Computed values

Within rev-vdW-DF2, the H_Co defect 4.3 Å beneath the Co/Si-terminated (100) surface of CoSi (H displaced to one side of the vacant site, energy includes forming the vacancy) is found to have a z(H) − z(top atoms of clean surface) of -3.51 Å, a H offset from the lattice site of 1.36 Å, a nearest-neighbor H–Co distance of 1.62 Å, a Bader charge on H of -0.18 e and a largest atomic displacement in the host lattice of 0.10 Å.
N-terminated ε-TaN(10-11) slab with H in a subsurface interstitial position (H coverage 9.5 atoms/nm² (8 per cell), most weakly bound atom at its most stable subsurface site within 2.15 Å of the surface, the rest staying adsorbed) was studied in rev-vdW-DF2, where its z(H) − z(top atoms of clean surface) equals -2.09 Å, its nearest-neighbor H–Ta distance equals 1.91 Å, its nearest-neighbor H–N distance equals 2.28 Å, its distance between H and its nearest H neighbour in the adsorbed layer equals 3.06 Å and its Bader charge on H equals -0.47 e.
atomic H on the Al-terminated Al3Ti(110) surface (the most weakly bound atom of an adsorbed layer of 10.0 H atoms/nm² (7 per cell), with the others left on the surface, most stable site) was studied in rev-vdW-DF2, where its z(H) − z(top atoms of clean surface) equals 0.09 Å, its nearest-neighbor H–Al distance equals 1.80 Å, its nearest-neighbor H–Ti distance equals 1.90 Å, its distance between H and its nearest H neighbour in the adsorbed layer equals 2.61 Å and its Bader charge on H equals -0.79 e.
Within rev-vdW-DF2, the transition state for diffusion of H into the ferromagnetic Co(0001) surface (most weakly held atom of an adsorbed H layer, 10.5 atoms per nm² (5 per cell), remainder left on the surface, between the shallow (≤ 2.15 Å) and deeper (2.15–4.3 Å) minima, both lowest-energy sites) is found to have a z(H) − z(top atoms of clean surface) of -1.16 Å, a nearest-neighbor H–Co distance of 1.55 Å, a distance between H and its nearest H neighbour in the adsorbed layer of 2.40 Å, a Bader charge on H of -0.23 e and a change in slab magnetic moment of -1.6 μ_B.
Within rev-vdW-DF2, subsurface H interstitial in W(110) (least strongly bound atom of the H adlayer (10.5 nm⁻², 6 per cell), lowest-energy site at a depth of 2.15 to 4.3 Å, other adatoms remaining on the surface) is found to have a z(H) − z(top atoms of clean surface) of -3.83 Å, a nearest-neighbor H–W distance of 1.84 Å, a distance between H and its nearest H neighbour in the adsorbed layer of 5.18 Å and a Bader charge on H of -0.51 e.